Simulation summary

crystal & space group & system & method & remark & isotropic ²⁷Al hyperfine coupling a [MHz] & axial ²⁷Al hyperfine coupling b (A∥ = a + 2b) [MHz] \\
\hline
wurtzite AlN & P6₃mc, hexagonal & Mo replacing Al (MoAl), charge -1, spin 2, about C1 symmetry, nucleus: Al with 4 N at 1.86 to 1.91 Å, 3.17 Å from the atom with the most spin & HSE06 & the isotropic part lacks core polarization & 6.55 & 0.51 \\